First-principles data

## a free-standing (011) film of 5 cation layers cut from non-polar orthorhombic (Pbcn) Hf0.5Zr0.5O2, indexed on a 4.9 × 5.7 × 5.2 Å cell, Hf and Zr in alternate planes, bare
r2SCAN+rVV10 results
remark: the same calculation in HSE06 missed its lab check; it may have no barrier to the lower form; only metastable; the k-mesh can miss a band edge
IE from the bulk valence band edge (higher-E_vac face): 6.95 eV
ionization energy from the bulk VBM at the surface with the lower vacuum level: 6.66 eV

## unsupported (010) nanosheet comprising 6 cationic layers of orthorhombic Pca21-HfO2, polar axis c, at +3% biaxial strain, bare
one-shot HSE06 on r2SCAN+rVV10 orbitals and geometries results
remark: not checked against measurements; it may have no barrier to the lower form; only metastable; the k-mesh can miss a band edge
ionization energy averaged over both surfaces: 8.19 eV
mean of the top- and bottom-surface EAs: 2.85 eV
computed VBM–CBM gap (counting any surface states): 5.3 eV

## a free-standing (101) film of 4 cation layers cut from polar orthorhombic (Pca21) ZrO2, polar axis c, bare
HSE06 on r2SCAN+rVV10 geometries results
remark: not checked against measurements; the k-mesh can miss a band edge
ionisation potential at the positive polar surface: 5.96 eV
ionization energy of the negative polar surface: 7.01 eV
electron affinity E_vac − E_C on the side with positive bound polarization charge: 1.69 eV
P− surface electron affinity: 2.74 eV
computed VBM–CBM gap (counting any surface states): 4.3 eV

## 7-cation-layer free-standing (110) slab of NaCl-type MgO (Fm-3m), bare
one-shot HSE06 on r2SCAN+rVV10 orbitals and geometries results
remark: not checked against measurements; the k-mesh can miss a band edge
ionization energy averaged over both surfaces: 5.69 eV
mean of the top- and bottom-surface EAs: 2.15 eV
computed VBM–CBM gap (counting any surface states): 3.5 eV